When Y$_2$Ir$_4$GaGe$_3$ (P$\bar{4}$m2) is calculated with r2SCAN meta-GGA, the shear modulus is 43.5 GPa, the elastic modulus is 120 GPa, the Poisson's ratio σ is 0.38, the mass per unit volume is 11.6 g/cm³, the hydrostatic bulk modulus is 173 GPa and the universal elastic anisotropy (A$_U$) is 0.32.
When Cs$_3$VBr$_6$ (R$\bar{3}$c) is calculated with HSE06 hybrid DFT, the largest absolute integrated magnetization in any V atomic sphere is 1.85 μB.
When C$_2$H$_2$N$_4$O$_3$ (P2$_1$/c) is calculated with r2SCAN+rVV10, the mean C Bader volume is 4.6 Å^3, the mean H Bader volume is 2.3 Å^3, the mean O Bader volume is 16.0 Å^3 and the mean N Bader volume is 11.5 Å^3.
When BaSn2O3 (Cmcm) is calculated with r2SCAN meta-GGA, the Pugh ratio (K/G) is 2.27, the speed of sound (longitudinal) is 3.57 km/s, the shear sound velocity is 1.88 km/s, the mean sound speed is 2.10 km/s, the Θ$_D$ is 228 K and the minimum lattice thermal conductivity is 0.54 W/m-K.
We ran r2SCAN+rVV10 on TlNpGeSe$_3$ (P2$_1$/m) and found that its on-site magnetic moment m_Np is 3.70 μB.
We ran r2SCAN+rVV10 on In$_2$Ta$_3$Te$_6$ (R32) and found that its real part of the relative permittivity at 633 nm is 13 and its absorptive part ε$_2$ of the complex permittivity for 633 nm light is 11.
When DyMo2SbO9 (C2/c) is calculated with r2SCAN meta-GGA, the ΔH$_f$ is -2.40 eV per atom.
When Na$_3$Cd$_2$IrO$_6$ (C2/m) is calculated with r2SCAN meta-GGA, the 4d-projected local density of states at the Fermi level per eV per cadmium atom is 0.004, the 5d-projected local density of states at the Fermi level per eV per iridium atom is 0.50 and the 2p-projected local density of states at the Fermi level per eV per oxygen atom is 0.057.
When Sc5MgPd4 (P4/mmm) is calculated with r2SCAN meta-GGA, the mean Sc Bader volume is 12.1 Å^3, the mean Mg Bader volume is 22.8 Å^3 and the mean Pd Bader volume is 26.7 Å^3.
When CaHfZn$_2$ (P4/mmm) is calculated with r2SCAN meta-GGA, the real part of the relative permittivity at 633 nm is 0.26 and the absorptive part ε$_2$ of the complex permittivity for 633 nm light is 20.
When KGaI$_4$ (P2$_1$/c) is calculated with r2SCAN+rVV10, the mean K Bader volume is 23.3 Å^3, the mean Ga Bader volume is 15.0 Å^3 and the mean I Bader volume is 52.4 Å^3.
When CuSnAsSe$_3$ (P2$_1$/m) is calculated with r2SCAN meta-GGA, the mean Cu Bader volume is 13.1 Å^3, the mean Sn Bader volume is 23.9 Å^3, the mean As Bader volume is 19.1 Å^3 and the mean Se Bader volume is 29.2 Å^3.